First-principles data

BeF2 (Fm-3m) by PBE (remark: doubtful: it includes the strain energy of another functional's geometry) => energy relative to the P3121 structure 924.4 meV/atom